Calculated properties

| Formula | Space group | Functional | Remark | Fermi surface area (both spin channels included) [Å⁻²] | Average carrier speed at the Fermi level [×10⁵ m/s] | DOS at E_F [states/(eV atom)] |
|---|---|---|---|---|---|---|
| CaNiIn₄ | Cmcm, No. 63 | PBEsol | not checked against measurements | 19.7 | 8.20 | 0.353 |
| Pt₃Ge₂ | Cmcm, No. 63 | RPBE | not checked against measurements; the lattice has imaginary phonons at 295 K in one or more functionals | 22.4 | 6.82 | 0.390 |
| TiRuP | P-62m | r2SCAN+SOC | not checked against measurements; the lattice has imaginary phonons at 295 K in one or more functionals | 19.9 | 2.16 | 1.02 |